1. MnNiSn [Cmcm]: DFT-r2SCAN D_calc 8.38 g/cm3, E_hull (compound itself excluded from the hull) 23 meV per atom, cohesion energy 3.89 eV per atom, density of states at the Fermi energy 0.27 per eV per atom
2. cinnabar HgTe, temperature: 300, bands: hse06, carriers: electrons, doping: 19: AMSET without the carriers' screening of phonons (r2SCAN's bands fitted to HSE06's, with spin-orbit coupling) thermoelectric power from AMSET for 10¹⁹ electrons/cm³ at room temperature -184 μV K⁻¹, AMSET power factor at room temperature and optimal electron doping 16.6 μW/(cm K²), AMSET-calculated best-axis power factor (PF) at room temperature, maximized over electron concentration 29.3 μW/(cm K²), thermoelectric power factor (PF) anisotropy ratio, best/worst axis, with electron doping optimised for the best axis (AMSET, T = 300 K) 2.6, peak n-type ZT at room temperature with an assumed lattice thermal conductivity 0.23
3. Ca5O24V6Zn4 [I4_122, No. 98]: r2SCAN+U formation energy per atom -2.64 eV per atom
4. N4Sc3Zr2 [R-3m, No. 166]: r2SCAN with the coupling to phonons linear specific heat coefficient γ_el (r2SCAN, incl. any SOC correction) 9.32 mJ/(mol K²)
5. SbSn2 [R-3m, No. 166]: DFT-r2SCAN shear modulus of elasticity 21 GPa, tensile modulus 52 GPa
6. ScMg3B8 [P6/mmm]: DFT-PBEsol electrical resistivity at 300 K 9.1 μΩ·cm
7. IrP4Pt [P2_1/c, No. 14]: evGW0 calculated band gap E_g 0.97 eV
8. RbBaYSe3 [C2/m]: DFT-r2SCAN calculated band gap E_g 2.36 eV